1. MoRu2Co (P-6m2): r2SCAN+rVV10 net magnetization 0.5 μ_B/atom
2. RhPtNiGa (F-43m), (110) slab, film 8.4 angstroms in thickness: N12 net magnetization 0.2 μ_B/atom
3. Fe3Ir (Pmmn), (100) slab, film 8.0 angstroms in thickness: HSE06 net magnetization 2.5 μ_B/atom
4. Mn2ZnC, (11-20) thin film, slab thickness of about 8 Å, indexed in the ordered cell, Mn atoms nearest the surface replaced with Cr: r2SCAN net magnetization 1.3 μ_B/atom
5. CrSiTe3 (R-3), 2D form, 1L nanosheet: HSE06 net magnetization 0.6 μ_B/atom
6. Nb5Mo4Fe (P4/mmm): HSE06 net magnetization 0.1 μ_B/atom
7. BaRuV2O8 (P-3m1), (10-10) slab, film 9.5 angstroms in thickness: PBEsol net magnetization 0.2 μ_B/atom
8. V4Fe4Ir5 (I4/m), (100) surface, 14.1 Å film: PBEsol (remark: doubtful) net magnetization 0.2 μ_B/atom